First-principles data

dimer-reconstructed Si(100)-(2×1) surface with each dimer atom capped by one Cl, etch step Cl2(g) → Cl (near the surface, with no covalent bond to it) + Cl (on a further Si), with none of the surface's bonds parted (the first reaction of Cl2 near the Si-Ge back bond of (*Ge)SiCl3; once the site has reacted with 2 Cl2; Ge in place of two of the site's Si neighbours), 1.18 nm² slab cell by rev-vdW-DF2//r²SCAN+rVV10 (remark: not checked against measurements; includes the strain of a crowded layer) → binding energy of the reactant on the surface before reaction (negative if bound) -0.18 eV
amorphous SiO2 with 4.1 OH per nm², reaction O-H* + SiH2(NEt2)2 → O-SiH2(NEt2)* + HNEt2 (first ligand exchange), 1.45 nm² cell by r²SCAN+rVV10 (remark: not checked against measurements; one patch of a glass that a learned potential made) → pre-reaction adsorption energy, negative when bound -1.19 eV, energy change on going from the separated reactants to the separated products -1.17 eV, reaction energy for the lowest-energy site found, between separated reactants and separated products -1.38 eV